Co in Fm-3m, F off-centre on a vacant Co site, 108-site supercell | r²SCAN | F magnetic moment 0.08 μ_B